At the Stillinger-Weber (force field) level, Cd3Zn3SeSTe4 [P1] (2/2 SL) shows a V/N of 28.4 A^3/atom.